Computed values

When the dissociation step *(CH₃)₂NNH₂ → *N(CH₃)₂ + *NH₂ on O/Ru(0001) with 9.8 O atoms per nm² already on the surface (slab area 1.02 × 10⁻¹⁴ cm² per cell) is calculated with harmonic transition-state theory on rev-vdW-DF2 (remark: this method missed its lab check on clean surfaces' barriers; any barrier to entering the layer is left out; may be too fast, as any rise to the separated fragments isn't counted), the log10 of the reaction probability per collision from the gas (300 °C, if the layer doesn't block it) is 0.0.